1. AlSb(110) grown on GaSb(110): r²SCAN+rVV10 (remark: this method missed its lab check) conduction band offset of AlSb with respect to GaSb 0.56 eV; vs experiment: the interface of GaSb with AlSb: conduction band offset 0.51 eV (in size, (100) face, AlSb on GaSb(100), photoemission)
2. CoAl(110) on HfO2(101) (tetragonal zirconia type): r²SCAN+rVV10 (remark: this method failed a lab check: a work of adhesion's change between two substrates) separation work 1.33 J/m2, work of adhesion (lesser of the work of separation and twice the metal surface energy) 1.33 J/m2, wetting angle 120 °
3. Co2FeAl(111)/La2O2S(0001): r²SCAN+rVV10 minimum distance across the interface d_min 1.84 Å, interfacial dipole 1.91 eV
4. interface between Ta5B6 and N-terminated diamond(001): r²SCAN with HSE06 band edges (remark: this method failed its lab check) n-type barrier height 3.70 eV, p-type barrier height 1.60 eV
5. Cu(001) on rock salt-type KBr(110): r²SCAN+rVV10 interfacial distance 2.59 Å
6. K(110)/Bi2Al4O9(001) interface: r²SCAN+rVV10 with HSE06 band edges (remark: this method failed a lab check: a barrier's change between two metals on one substrate) n-type barrier height 1.41 eV, p-type barrier height 2.45 eV
7. AgGaSe2(103) grown on AgAlSe2(103), fit 4: r²SCAN+rVV10 with HSE06 band edges (remark: not checked against measurements) valence band offset of AgGaSe2 with respect to AgAlSe2 0.30 eV, conduction band offset of AgGaSe2 with respect to AgAlSe2 -0.63 eV
8. HfW2(100)/Cu2ZnSnS4(100): r²SCAN+rVV10 (remark: this method failed a lab check: work of separation) ideal work of separation (W_sep) 3.81 J/m2
9. ScCl3(0001) grown on hexagonal MoS2(0001): r²SCAN+rVV10 with HSE06 band edges valence band offset of ScCl3 with respect to MoS2 -3.19 eV, conduction band offset of ScCl3 with respect to MoS2 0.52 eV
10. In0.875Ga0.125P/InAs0.6875P0.3125 on InP(001): HSE06 with spin–orbit coupling conduction band offset of InAs0.6875P0.3125 with respect to In0.875Ga0.125P -0.330 eV, valence band offset of In0.875Ga0.125P with respect to InAs0.6875P0.3125 -0.384 eV, calculated bandgap of In0.875Ga0.125P 1.345 eV, calculated bandgap of InAs0.6875P0.3125 0.631 eV
11. Zn0.9375Mg0.0625S0.6875Te0.3125/Ge interface grown on Ge(110): HSE06 with spin–orbit coupling (remark: this method failed a lab check: barrier for electrons) conduction band offset of Ge with respect to Zn0.9375Mg0.0625S0.6875Te0.3125 -0.105 eV
12. TiSi(110)/TeO2(100) interface: r²SCAN+rVV10 with HSE06 band edges (remark: this method failed a lab check: a barrier's change between two metals on one substrate) n-type barrier height 1.26 eV, p-type barrier height 2.87 eV
13. largely disordered IrLu/amorphous HfO2 stack: r²SCAN (remark: a learned potential made the glass) work function of the metal surface exposed by separating the interface 3.045 eV, unrelaxed W_sep 4.266 J/m2
14. 1L-HfSe2 contacted by TaN(100): r²SCAN+rVV10 with HSE06 band edges (remark: this method failed a lab check: a barrier's change between two contacts, against spectra) n-type barrier height 0.18 eV, p-type barrier height 0.956 eV
15. cubic CdS(110) grown on NbFeSb(110): r²SCAN+rVV10 with HSE06 band edges valence band offset of CdS with respect to NbFeSb -1.74 eV, conduction band offset of CdS with respect to NbFeSb -0.89 eV
16. Pd(111) on O-terminated delafossite-type PtCoO2(0001): r²SCAN+rVV10 separation work 2.77 J/m2, work of adhesion (lesser of the work of separation and twice the metal surface energy) 2.77 J/m2, wetting angle 62 °, interfacial distance 2.05 Å